Simulation summary

[r2SCAN] cubic Zr2SiN4 in Fd-3m: mass per unit volume = 5.36 g cm⁻³, formation energy with respect to competing phases = 314 meV atom⁻¹, cohesive energy of the solid = 6.35 eV per atom, N(E_F) = 0.16 per eV per atom
[r2SCAN] monoclinic Fe3TiAs4 in Pm: mass per unit volume = 6.95 g cm⁻³, formation energy with respect to competing phases = 43 meV atom⁻¹, cohesive energy of the solid = 4.07 eV per atom, N(E_F) = 0.45 per eV per atom
[r2SCAN] monoclinic Nb4Si3 in P21/c: mass per unit volume = 6.84 g cm⁻³, formation energy with respect to competing phases = 33 meV atom⁻¹, cohesive energy of the solid = 6.34 eV per atom, N(E_F) = 0.50 per eV per atom
[r2SCAN] cubic NiS in Fm-3m: mass per unit volume = 5.37 g cm⁻³, formation energy with respect to competing phases = 37 meV atom⁻¹, cohesive energy of the solid = 4.25 eV per atom; vs observed: NiS (millerite, R3m): cohesive energy = 4.12 eV per atom; NiS (γ, R3m): density = 5.34 g/cm³ (powder, 303 K, printed as relative density)